DFT-r2SCAN run on Ba1 Ge1 O4 Zn1 (P63, no. 173) finished: hole mass (in the ab plane) = 13 m_e, hole mass (along c) = 5.7 m_e
DFT-r2SCAN run on Pd6 Sb3 Sr2 (P-62m, no. 189) finished: mean Bader basin volume (Sr) = 18.6 Å³, mean Bader basin volume (Pd) = 21.8 Å³, mean Bader basin volume (Sb) = 24.9 Å³
DFT-r2SCAN run on YPtSn (P-62m) finished: states at the Fermi level per eV per atom of its element (Y 4d) = 0.37, states at the Fermi level per eV per atom of its element (Pt 5d) = 0.14, states at the Fermi level per eV per atom of its element (Sn 5s) = 0.026, states at the Fermi level per eV per atom of its element (Sn 5p) = 0.17
DFT-r2SCAN run on Rh3Cu7 (C2/m) finished: formation energy = 0.1 eV/atom